Simulation summary

4H-SiC (space group P63mc), F on C's site next to a vacancy of Si, 4H polytype, charge +2, spin 3/2, on the hexagonal site of Si and the quasi-cubic site of C, about Cs symmetry, nucleus: Si with 4 C at 1.85 to 1.90 Å, 1.85 Å from the atom with the most spin, mean of 2 alike, the higher in isotropic coupling's size of 2 such; HSE06 (remark: a state with opposed spins is lower; not HSE06's ground state; the isotropic part lacks core polarization); Si-29 contact hyperfine constant 11.1 MHz; anisotropic HF interaction constant b for ²⁹Si (defined by A∥ = a + 2b) -0.14 MHz
Ge–Si bond-breaking step for Ge(OSiH₃)₃-SiH₃ + OH⁻ in aqueous solution (cluster model of the SiGe underlying the native oxide), 1 M etchant, 3 more waters treated explicitly, associative channel; ωB97M-V/SMD//B3LYP-D4 (remark: this method missed its lab check; ωB97M-V's barriers for Ge and SiGe are far above those from measured etch rates); in vacuo electronic energy contribution to the free energy of activation at 25 °C 128.8 kJ/mol; continuum solvation component of the Gibbs free energy barrier at 25 °C -4.5 kJ/mol; ZPE part of the Gibbs barrier (25 °C) -11.2 kJ/mol; thermal correction to ΔH‡ at 25 °C (ZPE not included) 2.6 kJ/mol; activation entropy term −TΔS‡ at 25 °C -9.2 kJ/mol
α-cristobalite SiO₂(101) with a single-silanol density of 4.9 nm⁻², band of the O-H stretch of weakly hydrogen-bonded OH bonded to Si (one mode per cell) at the reacting site before the step O-H* + Si(nPr)Cl3 → O-SiCl3* + C3H8, A_cell = 1.6 nm²; PBEsol (remark: not checked against measurements); IR intensity per cell from the dynamic dipole normal to the surface 15 km/mol
adsorbed C atom on the Ru(0001) surface, 1.7 carbon atoms per square nanometre, energetically most favourable site; rev-vdW-DF2 (remark: this method missed its lab check on pure metals); energy of adsorption per C atom from CH₄ gas, releasing 2 H₂ to the gas phase (negative for an exothermic reaction) 1.13 eV
K + As system (two neutral atoms in free space), head-on impact, CM-frame energies, lowest electronic state obtained; scalar-relativistic r²SCAN (remark: not checked against measurements); apsis of the collision at 1000 eV 0.527 Å; apsis of the collision at 3000 eV 0.3558 Å
gas-phase reaction ZnMe(NHiPr) → ZnMe + NHiPr; a collision-limit estimate on ωB97M-V//PBE0-D3(BJ) (remark: not checked against measurements); log₁₀ of the upper-bound high-pressure-limit rate coefficient in s⁻¹ at 200 °C -17.9; log₁₀ of the upper-bound high-pressure-limit rate coefficient in s⁻¹ at 300 °C -11.6; log₁₀ of the upper-bound high-pressure-limit rate coefficient in s⁻¹ at 400 °C -7.1
C + Ca system (two neutral atoms in free space), lowest electronic state found, relative to the separated-atom limit; scalar-relativistic r²SCAN (remark: not checked against measurements); interatomic potential at 0.1 Å 8947.0 eV; interatomic potential at 0.125 Å 6294.1 eV; interatomic potential at 0.15 Å 4658.5 eV; interatomic potential at 0.2 Å 2781.6 eV; interatomic potential at 0.25 Å 1765.7 eV; interatomic potential at 0.3 Å 1171.9 eV
clean Cu(111) surface, band of the skeletal bend at CH bonded to two C (mixed with the skeletal bend at CH bonded to two C and Cu; skeletal bend at C bonded to two C and N; the 5th highest in wavenumber of 5 such; one mode per cell) at the reacting site after the step aniline → NHPh* + H* (aniline dissociates at a bond to H), A_cell = 0.9 nm²; PBEsol (remark: not checked against measurements; the product may have lower forms); IR intensity per cell from the dynamic dipole normal to the surface 0.3 km/mol